- potassium neodymium bismuth selenide (K$_{3}$NdBi$_{2}$Se$_{6}$) (space group C2/m, #12): r2SCAN+rVV10 electron density of states mass 0.93 m_e, effective density of conduction states at 300 K 2.2e+19 per cm³, distance to the next conduction band 0.74 eV, hole mass 1.0 m_e, hole density of states mass 5.5 m_e, effective density of valence states at 300 K 3.3e+20 per cm³
- ThMn12-type ZrFe12 (space group I4/mmm): r2SCAN meta-GGA (remark: metallic, and in good metals electrons carry most of the heat) bulk over shear modulus 2.10, longitudinal sound speed 5.84 km/s, transverse sound speed 3.15 km/s, mean sound speed 3.52 km/s, Debye temperature 448 K, minimum lattice thermal conductivity 1.2 W/(m K)
- V-Mn-Ru compound VMn$_{4}$Ru (space group C2, #5): r2SCAN meta-GGA mean Bader basin volume (V) 11.7 Å³, mean Bader basin volume (Mn) 12.6 Å³, mean Bader basin volume (Ru) 19.6 Å³
- yttrium manganese carbide (Y$_{2}$Mn$_{17}$C$_{2}$) (space group P1, #1): r2SCAN meta-GGA nearest neighbours (Mn–C) 1.90 Å, nearest neighbours (Mn–Mn) 2.49 Å, nearest neighbours (Y–C) 2.57 Å
- Cu-Au-Zn compound Cu$_{5}$Au$_{4}$Zn$_{2}$ (space group P2/m, #10): r2SCAN meta-GGA states at the Fermi level 0.28 per eV per atom
- D023-ZrGa$_{3}$: r2SCAN meta-GGA mean interband ε2 from 800 to 2500 nm 24
- Cu$_{3}$NbTe$_{2}$Se$_{2}$ (space group Cmm2, #35): r2SCAN+rVV10 electrons per atom (filled shells, Cu 3d) 9.7, band centre from the valence band top (filled shells, Cu 3d) -2.54 eV, electrons per atom (filled shells, Nb 4d) 4.3, band centre from the valence band top (filled shells, Nb 4d) -3.00 eV, electrons per atom (filled shells, Te 5s) 1.8, band centre from the valence band top (filled shells, Te 5s) -11.38 eV
- Na$_{3}$OCl (space group Pm$\bar{3}$m, #221): r2SCAN meta-GGA shear modulus 25.7 GPa, Young's modulus 62.7 GPa, Poisson ratio 0.22, density 2.24 g/cm³, hydrostatic bulk modulus 37.3 GPa, universal anisotropy index 0.25
- Cs2ThBr4Cl2 (space group C2/m): r2SCAN+rVV10 mean Bader charge (Cs) 0.87 e, mean Bader charge (Th) 2.48 e, mean Bader charge (Br) -0.69 e, mean Bader charge (Cl) -0.72 e
- KSn$_{4}$(PO$_{4}$)$_{3}$ (space group R3c, #161): r2SCAN meta-GGA field gradient Vzz (K) 1.40 ×10²¹ V/m², field gradient's asymmetry (K) 0.00, quadrupole coupling size (K) 2.05 MHz, highest NQR line (K) 1.02 MHz, field gradient Vzz (P) -0.43 ×10²¹ V/m², field gradient's asymmetry (P) 0.28
- lithium niobium fluoride (LiNbF$_{6}$) (space group R$\bar{3}$, #148): r2SCAN meta-GGA bulk over shear modulus 0.66, longitudinal sound speed 3.34 km/s, transverse sound speed 2.36 km/s, mean sound speed 2.56 km/s, Debye temperature 322 K, minimum lattice thermal conductivity 0.80 W/(m K)
- Cs-Ca-Eu-Bi compound Cs$_{2}$CaEuBi$_{2}$ (space group P$\bar{4}$m2, #115): HSE06 hybrid DFT calculated band gap 1.5 eV
- Pt5Cu7 (space group C222): r2SCAN meta-GGA states at the Fermi level per eV per atom of its element (Pt 5d) 0.44, states at the Fermi level per eV per atom of its element (Cu 3d) 0.10
- Mn-Fe-Al compound Mn$_{2}$FeAl (space group Pmm2, #25): r2SCAN meta-GGA nearest neighbours (Fe–Al) 2.52 Å, nearest neighbours (Mn–Mn) 2.58 Å
- FrTlS4 (space group P1): r2SCAN+rVV10 mean electron effective mass 0.85 m_e
- Bi3SbTe6 (space group R-3m): r2SCAN+rVV10 mean Bader basin volume (Bi) 27.1 Å³, mean Bader basin volume (Sb) 26.1 Å³, mean Bader basin volume (Te) 39.6 Å³